Task: estimate the DFT-HSE06 result for the (B_Si–P_Si) defect complex in sinoite (Si₂N₂O) (charge -1, spin 1/2, about C1 symmetry, nucleus: N with 3 Si at 1.71 to 1.75 Å, 3.03 Å from the atom with the most spin) (remark: this charge is never the stable one).
Answer: ¹⁴N principal hyperfine coupling constant (smallest in magnitude) 15.7 MHz, ¹⁴N principal hyperfine coupling constant (middle by magnitude) 15.8 MHz, A(¹⁴N) principal value (largest in magnitude) 20.2 MHz and part of the ¹⁴N hyperfine constant a_iso due to core-electron spin polarization -0.97 MHz

Q: What does DFT-HSE06 give for N on O's site next to N on O's site in θ-Al2O3 in C2/m (charge +1, spin 1/2, on the O site with 3 Al at a mean 1.79 Å and the O site with 3 Al at a mean 1.79 Å, about C2h symmetry, nucleus: N with 1 N at 1.39 Å and 3 Al at 1.99 to 2.04 Å, part of the defect and with the most spin, mean of 2 alike) (remark: this charge is never the stable one)?
A: The ¹⁴N principal hyperfine coupling constant (smallest in magnitude) is -10.5 MHz, the ¹⁴N principal hyperfine coupling constant (middle by magnitude) is -11.2 MHz, the A(¹⁴N) principal value (largest in magnitude) is 53.2 MHz and the part of the ¹⁴N hyperfine constant a_iso due to core-electron spin polarization is -20.7 MHz.

Q: What does DFT-HSE06 give for Li on Ga's site next to a vacancy of N in wurtzite GaN in P63mc (charge 0, spin 1/2, about Cs symmetry, nucleus: N with 4 Ga at 1.91 to 1.98 Å, 1.91 Å from the atom with the most spin, mean of 2 alike) (remark: this charge is never the stable one)?
A: The ¹⁴N principal hyperfine coupling constant (smallest in magnitude) is 5.38 MHz, the ¹⁴N principal hyperfine coupling constant (middle by magnitude) is 5.39 MHz, the A(¹⁴N) principal value (largest in magnitude) is 11.5 MHz and the part of the ¹⁴N hyperfine constant a_iso due to core-electron spin polarization is -1.88 MHz.

Q: What does DFT-HSE06 give for the (Mg_B–V_N) defect complex in hexagonal BN (at the measured lattice, charge -1, spin 1/2, about Cs symmetry, nucleus: N with 3 B at 1.46 to 1.55 Å, 1.55 Å from the atom with the most spin, mean of 2 alike)?
A: The ¹⁴N principal hyperfine coupling constant (smallest in magnitude) is 0.81 MHz, the ¹⁴N principal hyperfine coupling constant (middle by magnitude) is -2.67 MHz, the A(¹⁴N) principal value (largest in magnitude) is -2.88 MHz and the part of the ¹⁴N hyperfine constant a_iso due to core-electron spin polarization is -0.69 MHz.

Q: What does DFT-HSE06 give for the (S_N–Zr_Al) defect complex in 2H-AlN (charge -1, spin 1/2, about C1 symmetry, nucleus: N with 3 Al at 1.81 to 1.86 Å and 1 Zr at 2.13 Å, 2.13 Å from the atom with the most spin) (remark: the ground state is unsure)?
A: The ¹⁴N principal hyperfine coupling constant (smallest in magnitude) is -2.18 MHz, the ¹⁴N principal hyperfine coupling constant (middle by magnitude) is -2.71 MHz, the A(¹⁴N) principal value (largest in magnitude) is 3.86 MHz and the part of the ¹⁴N hyperfine constant a_iso due to core-electron spin polarization is -1.27 MHz.